First-principles data

DD-r²SCAN + one-dimensional multiphonon theory with HSE06 coupling predicts that a substitutional P impurity at the Si site (PSi) in quartz (SiO2) in P3221 (spin-polarized, total moment 1 μB at charge state 0 and 0 μB at charge state -1, not the lowest-energy structure but a metastable one at charge state -1) (remark: one charge is never the lowest (negative U); such values missed their lab check badly, and real capture can be far faster) has a direct multiphonon capture cross-section at 300 K (electron capture at charge 0) of 1.8e-14 cm².
LAK on r²SCAN geometries gives a Zn atom (bonded to 4 O at 1.89 to 2.08 Å) in a-InGaZnO4 at a low density of 5.53 g/cm³ (pristine, quenched model 7) (remark: such values missed their lab check; a learned potential made the glass) a quadrupole coupling C_Q of ⁶⁷Zn of 22.1 MHz.